Computed values

[r2SCAN+rVV10] Sr5Bi2Te2S6 (P-3m1, no. 164): mean Bader charge (Sr) = 1.52 e, mean Bader charge (Bi) = 0.96 e, mean Bader charge (Te) = -0.46 e, mean Bader charge (S) = -1.44 e
[r²SCAN] Y6PdAl (I4/mmm): mean Bader charge (Y) = 0.68 e, mean Bader charge (Pd) = -1.99 e, mean Bader charge (Al) = -1.80 e
[r²SCAN] HfCrAl (Amm2): mean Bader charge (Hf) = 1.03 e, mean Bader charge (Cr) = -0.61 e, mean Bader charge (Al) = -0.42 e
[r2SCAN+U] AcNiIrO6 (P312): mean Bader charge (Ni) = 1.48 e, mean Bader charge (Ac) = 2.42 e, mean Bader charge (Ir) = 2.29 e, mean Bader charge (O) = -1.03 e
[r2SCAN+U] CsLaCuO3 (C2/m, no. 12): mean Bader charge (Cs) = 0.81 e, mean Bader charge (La) = 2.09 e, mean Bader charge (Cu) = 0.98 e, mean Bader charge (O) = -1.29 e
[r²SCAN] Y2PtGa (P21/m, no. 11): mean Bader charge (Y) = 1.66 e, mean Bader charge (Pt) = -2.20 e, mean Bader charge (Ga) = -1.11 e
[r²SCAN] Li3BN2 (P42/mnm, no. 136): mean Bader charge (Li) = 0.88 e, mean Bader charge (B) = 2.11 e, mean Bader charge (N) = -2.38 e
[r²SCAN] PtInGa3 (P21/m, no. 11): mean Bader charge (Pt) = -1.34 e, mean Bader charge (In) = 0.37 e, mean Bader charge (Ga) = 0.33 e
[r²SCAN] Ba8RhPtAu2 (P2/m): mean Bader charge (Ba) = 0.91 e, mean Bader charge (Rh) = -2.01 e, mean Bader charge (Pt) = -1.91 e, mean Bader charge (Au) = -1.69 e
[r2SCAN+U] Ac2CoRhO6 (P21/c): mean Bader charge (Co) = 1.44 e, mean Bader charge (Rh) = 1.53 e, mean Bader charge (Ac) = 2.29 e, mean Bader charge (O) = -1.26 e
[r²SCAN] Ba2Ag3In4Ga (P-4m2, no. 115): mean Bader charge (Ba) = 1.27 e, mean Bader charge (Ag) = -0.65 e, mean Bader charge (In) = -0.07 e, mean Bader charge (Ga) = -0.34 e
[r²SCAN] Cu3Ag (P21/m, no. 11): mean Bader charge (Cu) = 0.02 e, mean Bader charge (Ag) = -0.07 e
[r2SCAN+rVV10] C16H12N6S4Zn (P-1, no. 2): mean Bader charge (Zn) = 1.31 e, mean Bader charge (C) = 0.22 e, mean Bader charge (N) = -1.38 e, mean Bader charge (H) = 0.20 e, mean Bader charge (S) = 0.28 e
[r2SCAN+rVV10] Cs3K2NaI6 (C2/m, no. 12): mean Bader charge (Cs) = 0.81 e, mean Bader charge (K) = 0.83 e, mean Bader charge (Na) = 0.88 e, mean Bader charge (I) = -0.83 e
[r²SCAN] La12Ir5Pt2 (C2/m, no. 12): mean Bader charge (La) = 1.20 e, mean Bader charge (Ir) = -2.16 e, mean Bader charge (Pt) = -1.78 e
[r²SCAN] Ir5PdAl6 (Cmmm, no. 65): mean Bader charge (Ir) = -2.41 e, mean Bader charge (Pd) = -1.40 e, mean Bader charge (Al) = 2.24 e
[r²SCAN] Pd5Cu2Al (Pbam, no. 55): mean Bader charge (Pd) = -0.50 e, mean Bader charge (Cu) = 0.26 e, mean Bader charge (Al) = 1.99 e
[r2SCAN+rVV10] CsErZnSe3 (Cmcm): mean Bader charge (Cs) = 0.81 e, mean Bader charge (Er) = 1.90 e, mean Bader charge (Zn) = 0.73 e, mean Bader charge (Se) = -1.15 e
[r²SCAN] Ca4GaSn (C2/c, no. 15): mean Bader charge (Ca) = 1.29 e, mean Bader charge (Ga) = -2.40 e, mean Bader charge (Sn) = -2.75 e
[r2SCAN+rVV10] RbPH2Cl8 (P-1, no. 2): mean Bader charge (Rb) = 0.89 e, mean Bader charge (P) = 2.11 e, mean Bader charge (H) = 0.37 e, mean Bader charge (Cl) = -0.47 e
[r²SCAN] BaMgGa2Si (Imm2): mean Bader charge (Ba) = 1.19 e, mean Bader charge (Mg) = 1.47 e, mean Bader charge (Ga) = -0.65 e, mean Bader charge (Si) = -1.35 e
[r²SCAN] CaRhAs (I4/mmm, no. 139): mean Bader charge (Ca) = 1.36 e, mean Bader charge (Rh) = -0.38 e, mean Bader charge (As) = -0.98 e
[r²SCAN] Sr3Al2WO9 (P-3m1, no. 164): mean Bader charge (Sr) = 1.62 e, mean Bader charge (Al) = 2.60 e, mean Bader charge (W) = 3.10 e, mean Bader charge (O) = -1.46 e
[r²SCAN] SrTi2Sb2O (P4/mmm, no. 123): mean Bader charge (Sr) = 1.44 e, mean Bader charge (Ti) = 1.44 e, mean Bader charge (Sb) = -1.46 e, mean Bader charge (O) = -1.39 e
[r²SCAN] HfZr2Co (Cmcm): mean Bader charge (Hf) = 0.62 e, mean Bader charge (Zr) = 0.64 e, mean Bader charge (Co) = -1.91 e
[r²SCAN] Rb2NaCmF6 (I4/m, no. 87): mean Bader charge (Rb) = 0.90 e, mean Bader charge (Na) = 0.90 e, mean Bader charge (Cm) = 2.25 e, mean Bader charge (F) = -0.83 e
[r²SCAN] CaIrSn (P-62m, no. 189): mean Bader charge (Ca) = 1.37 e, mean Bader charge (Ir) = -1.60 e, mean Bader charge (Sn) = 0.23 e
[r2SCAN+rVV10] K3WOS3Cl (Pca21, no. 29): mean Bader charge (K) = 0.85 e, mean Bader charge (W) = 2.14 e, mean Bader charge (O) = -1.05 e, mean Bader charge (S) = -0.93 e, mean Bader charge (Cl) = -0.84 e
[r²SCAN] Ni3Si2 (Fdd2, no. 43): mean Bader charge (Ni) = -0.30 e, mean Bader charge (Si) = 0.46 e
[r²SCAN] Ti4TaRh5 (P4/mmm): mean Bader charge (Ti) = 1.43 e, mean Bader charge (Ta) = 1.05 e, mean Bader charge (Rh) = -1.36 e
[r²SCAN] Zr4CSb2As (P-3m1, no. 164): mean Bader charge (Zr) = 1.60 e, mean Bader charge (C) = -2.18 e, mean Bader charge (Sb) = -1.26 e, mean Bader charge (As) = -1.72 e
[r2SCAN+U+rVV10] CsMnIn2Cl5 (I4/mcm, no. 140): mean Bader charge (Cs) = 0.86 e, mean Bader charge (Mn) = 1.39 e, mean Bader charge (In) = 0.80 e, mean Bader charge (Cl) = -0.77 e